Simulation summary

Hf$_2$CuSb$_3$ in No. 115 by HSE06 => calculated band gap 0.00 eV
La$_2$Ni$_2$Rh in No. 71 by r2SCAN => permittivity at 633 nm (ε1) 5.1, permittivity at 633 nm (ε2) 25
CaMgAmNbO$_6$ in No. 7 by r²SCAN shifted to the HSE06 gap => refractive index at long wavelengths 2.04, electronic permittivity 4.14, refractive index at 589 nm 2.09, birefringence at long wavelengths 0.017, birefringence at 589 nm 0.021, Abbe number 22
CrB-type ThRu by r2SCAN => electrons per atom (filled shells, Th 6d) 2.7, band centre from the Fermi level (filled shells, Th 6d) -2.29 eV, electrons per atom (filled shells, Th 5f) 0.6, band centre from the Fermi level (filled shells, Th 5f) -1.61 eV, electrons per atom (filled shells, Ru 4d) 7.4, band centre from the Fermi level (filled shells, Ru 4d) -2.08 eV
C$_8$H$_{11}$ClCoN$_3$O$_5$P in No. 12 by r²SCAN+rVV10 => mean Bader charge (Cl) -0.69 e
CoRhPt$_2$ in No. 99 by r2SCAN => states at the Fermi level per eV per atom of its element (Co 3d) 0.90, states at the Fermi level per eV per atom of its element (Rh 4d) 0.93, states at the Fermi level per eV per atom of its element (Pt 5d) 0.62
C11H10BrN3O in P-1 by r²SCAN+rVV10 => mean Bader charge (C) 0.19 e, mean Bader charge (H) 0.08 e, mean Bader charge (O) -1.20 e, mean Bader charge (N) -0.55 e, mean Bader charge (Br) -0.08 e
TaRhIrPt in No. 47 by r2SCAN => states at Fermi level with spin-orbit coupling 0.62 per eV per atom, cohesive energy with spin-orbit coupling 6.79 eV/atom
Ba$_4$TeSe$_2$S in No. 74 by r²SCAN+rVV10 => mean Bader basin volume (Ba) 28.8 Å³, mean Bader basin volume (Te) 51.5 Å³, mean Bader basin volume (Se) 44.1 Å³, mean Bader basin volume (S) 41.1 Å³
V$_{12}$AuSi$_3$ in No. 47 by r2SCAN => mean Bader basin volume (V) 11.3 Å³, mean Bader basin volume (Au) 21.7 Å³, mean Bader basin volume (Si) 17.9 Å³
sodium calcium uranium telluride Na3Ca2UTe6 in No. 12 by r²SCAN+rVV10 => electron mass (at 3° from a) 3.0 m_e, electron mass (along b) 4.0 m_e, electron mass (at 3° from the normal to the ab plane) 8.9 m_e
RbCuCdF$_6$ in No. 74 by r²SCAN shifted to the HSE06 gap => refractive index at long wavelengths 1.63, electronic permittivity 2.64, refractive index at 589 nm 1.68, birefringence at long wavelengths 0.046, birefringence at 589 nm 0.066, Abbe number 15